{"compound": "BeNa2SiO4", "space_group": "I-4", "method": "HSE06 hybrid DFT", "calculated Eg^dir [eV]": 6.92}